Calculated properties

With HSE06 hybrid DFT, we obtain for Si3F10 (Pm) a volume of 19.8 Å³/atom.
With a learned potential, Reuss's bound at 300 K, on a structure that the potential relaxed and DFT didn't, we obtain for phosphoryl nitride (R-3) a Reuss bulk modulus at 300 K by a learned potential of 21.4 GPa. Experimentally, PON (cristobalite-type, I-42d) has a bulk modulus of 59.8 GPa (single crystal, 298 K, fourth-order Birch-Murnaghan fit to 55 GPa, single-crystal X-ray diffraction).
With HSE06 hybrid DFT, we obtain for tetraboron carbide (Cm) a theoretical band gap of 3.80 eV. In experiments on B4C (icosahedral, R-3m), the band gap is 2.0 eV.
With r2SCAN+U, we obtain for the aluminum vanadium oxide AlVO3 (R3c) a volume of 9.3 Å³/atom.
With r2SCAN+rVV10, we obtain for Li2SrSiTe4 (P3121) a shear modulus of 13 GPa and a Young's modulus of 34 GPa.
With r2SCAN+U, we obtain for molybdenum(IV) oxide (Fm-3m) a density of 7.06 g/cm³ and an energy above competing phases of -121 meV/atom. When MoO2 (rutile-type) is measured, the density is 6.47 g/cm³.
With r2SCAN meta-GGA, we obtain for intermetallic Ti2Nb (P-3m1) a formation energy of 0.06 eV/atom.
Calculations on the beryllium vanadium oxide BeV2O4 (I41/a) with r2SCAN+U yield a formation energy of -2.60 eV/atom.